compound	space group	case	functional	remark	result
amorphous HfO$_2$ layer between (001)-oriented Ti$_3$AlC electrodes	-	Hf atom (bonded to 5 O at 2.04 to 2.14 Å and 1 F at 2.28 Å; bonded to the added F; 2.9 Å into the amorphous HfO2 from the electrode's outer plane) at F on O's site (1.8 Å into the amorphous HfO2 from the electrode's outer plane) in a stack	r2SCAN meta-GGA	one small model of the interface; the stack's own moments are left out	Bader partial charge q of hafnium (ground state) 2.70 e; increase in electron population on the core-hole atom from states within about 1 eV of the Fermi energy 0.76
gaseous BCl2(NC4H8)	-	name: dichloro(pyrrolidino)borane	CCSD(T)//ωB97X-D3(BJ)	not checked against measurements; the ion is at best metastable	vertical detachment energy of the anion 0.69 eV
amorphous InZnO_x (In/Zn = 2/1)	-	O atom (of a hydroxyl; neighbours Zn at 2.13 Å (which has 5 O), In at 2.17 Å (6 O), In at 2.27 Å (6 O); H at 0.978 Å; 0.98 Å from the defect) at interstitial H (charge +1; as a hydroxyl; nearest metals Zn at 2.4 Å, In at 2.5 Å, Zn at 2.5 Å, In at 2.9 Å and Zn at 3.1 Å), spectral broadening 1 eV, measured ZnO peak used as the energy calibration standard	LAK with a full core hole on r²SCAN geometries	such values missed their lab check; a learned potential made the glass	O K-edge absorption threshold (taken at a cross-section of 0.25 Mb) 533.56 eV; spectral centroid E$_c$ of the oxygen K-edge absorption in the range 528 to 548 eV 539.32 eV; O K-edge XANES peak energy (peak 1 of 3) 536.6 eV; absorption peak position E$_{peak}$ at the O K edge (peak 2 of 3) 538.7 eV; energy of the 3rd of 3 peaks in the O K-edge XAS spectrum 543.8 eV
monoclinic ZrO$_2$	No. 14	(Ge$_\text{Zr}$–Ge$_\text{Zr}$) defect complex, charge +1, spin 1/2, about Ci symmetry, nucleus: Zr with 7 O at 2.04 to 2.29 Å, 4.81 Å from the atom with the most spin, mean of 2 alike	r²SCAN on HSE06 geometries	-	e²qQ/h (⁹¹Zr) 32.6 MHz; spin density integrated over the atom's Voronoi cell 0.000 electrons
PH$_3$ adsorbed on AlN(0001) with 3/4 ML F (three F per four top Al atoms)	-	molecular adsorption, coverage 1.00 nm⁻²	r²SCAN+rVV10	the slab has an unscreened polarization field; a bond of the surface opens	d$_{min}$(P_ads-Al_surf) 2.45 angstrom; largest adsorption-induced change in P-H bond length -0.019 angstrom
otherwise bare Ge(001)-(2×1)	-	reaction NH* → N* + H* (decomposition of an adsorbed fragment; the group's H moves to a surface Ge atom that is two bonds from its site) bridging the two atoms of one dimer (Ge and Ge), 2.56 nm² slab cell	rev-vdW-DF2//r²SCAN+rVV10	r2SCAN+rVV10 missed its lab check on barriers; a state with two lone dangling bonds may have a lower, spin-polarized form; its electronic state is in doubt; other bonds change too; the forward barrier counts from a state in which a bond has already changed; the surface rearranged as it relaxed	E$_a$,rev 0.74 eV
one H atom on free-standing monolayer h-BN with a four-atom hole (one N and its three neighbours)	-	-	r²SCAN+rVV10	barely checked against measurements	adsorption energy at the most favorable site (isolated-atom reference, positive if exothermic) 4.72 eV; E$_{ads}$(½ H$_2$) at the deepest site -2.39 eV; lowest-energy-site energy relative to adsorption on the pristine layer -4.65 eV
bare zinc-blende ZnS(110)	-	etch step *Zn + *SH + HCl(g) → *Zn-Cl + H2S(g) (HCl turning SH into H2S; once the site has reacted with 1 HCl), lateral cell area of 1.22 nm²	rev-vdW-DF2//r²SCAN+rVV10	not checked against measurements; a barrierless path may exist; a better way to the gas may need less; a higher saddle may lie on the way	overall activation energy with desorption included, taken as the largest climb from any state to a later one 0.89 eV
substitutional In on an Hf site near the amorphous HfO$_2$/amorphous InGa$_3$Zn$_2$O$_8$ interface	-	distance to interface 1 = 5.7 Å, in a-HfO$_2$, O coordination number 7	TASK	one site in one model; the glass itself may hold the carrier; involves a charge at which the stack's own anions bond to each other; the same calculation in HSE06 missed its lab check	(+1/-1) charge transition level above the a-InGa$_3$Zn$_2$O$_8$ VBM 0.63 eV
V$_2$N	No. 162	Pt diffusion via vacancies, occupying the V lattice site, associated with a missing V atom	PBEsol on r²SCAN geometries	the same calculation in r2SCAN missed its lab check	activation energy of diffusion at a fixed vacancy concentration 2.25 eV
amorphous GaZnO_x (Ga/Zn = 5/1)	-	O atom (neighbours Ga at 1.88 Å (which has 5 O), Zn at 1.91 Å (4 O), Ga at 2.01 Å (5 O)), defect-free, melt-quenched sample 3, broadened by 1 eV, energy scale aligned to the experimental peak of ZnO	r²SCAN with half a core hole	not checked against measurements; a learned potential made the glass	O K-edge absorption cross section at the 1st of 2 peaks 0.95 Mb; maximum cross-section σ$_{max}$ of O K-edge absorption peak 2 of 2 1.12 Mb
(101) surface of α-cristobalite SiO$_2$ with a single-silanol density of 4.9 nm⁻²	-	surface O atom (bonded to Si, and to Ga of the adsorbate; 0.3 Å below the adsorbate-free surface's top heavy atom) beside the adsorbed product of the step O-GaEt2* → O-Ga(CH2CH2)* + C2H6 (earlier: GaEt3 binds at O-H and loses Et as C2H6), θ = 0.61 nm⁻²	PBEsol ΔSCF on r²SCAN+rVV10 geometries	its lab check passed, but had no case like this; the product may have lower forms	O 1s core ionization energy (relative to the vacuum level of the surface with no adsorbate, calibrated using one experimental peak) 536.86 eV; oxygen 1s core-electron binding energy shift (ΔCEBE) from the same level in the substrate -1.08 eV
monoclinic HfO2	P21/c	In on Hf's site next to interstitial Li, charge +1, spin 1/2, about C1 symmetry, nucleus: O with 2 Hf at 2.07 to 2.11 Å, 1 In at 2.28 Å and 1 O at 2.33 Å, 2.33 Å from the atom with the most spin	DD-PBE0 on HSE06 geometries	-	¹⁷O hyperfine coupling (A$_{xx}$ + A$_{yy}$ + A$_{zz}$)/3 -48.0 MHz; anisotropic ¹⁷O hyperfine coupling constant b (A∥ = a + 2b) -69.7 MHz; electric quadrupole interaction constant eQV_zz/h of O-17 -8.45 MHz; spin density integrated over the atom's Voronoi cell 0.432 electrons
reconstructed amorphous Al$_2$O$_3$ with F	-	one impact of a neutral 15 eV Ar atom, perpendicular impact on a slab at 0 K, lateral offsets of 1.32 Å from F lying 0.7 Å above the uppermost host atom and 1.45 Å from Al lying 0.5 Å below it, depth positive below that atom	r²SCAN molecular dynamics	one trajectory, not a mean; a learned potential made the glass	change in potential energy ΔU at t = 1.3 fs -0.02 eV; change in potential energy ΔU at t = 8.9 fs 0.09 eV; change in potential energy ΔU at t = 16.7 fs 1.00 eV; change in potential energy ΔU at t = 24.9 fs 2.85 eV; change in potential energy ΔU at t = 34.3 fs 1.91 eV; change in potential energy ΔU at t = 44.7 fs 4.86 eV
a-InGaZnO (In:Ga:Zn = 5:1:6)	-	6 Ga atoms, defect-free quenched configuration #5	LAK on r²SCAN geometries	such values missed their lab check; a learned potential made the glass	mean absolute ⁷¹Ga quadrupolar coupling constant C_Q over all sites 15.1 MHz; mean gallium-71 quadrupolar coupling magnitude C_Q for the 5 atoms with 4 oxygen nearest neighbours 15.5 MHz
Ir on Ta's site in amorphous Ta2N	-	mean over sites	PBEsol on r²SCAN geometries	not checked against measurements; a learned potential made the glass; other atoms move most in some hops; some hops don't start from their lowest state; only 1 site gave a value; sites were chosen for an easy hop of the host's atom	vacancy-assisted diffusion activation energy measured from the Ta self-diffusion value (difference of migration barriers, less the binding to the vacancy) -1.93 eV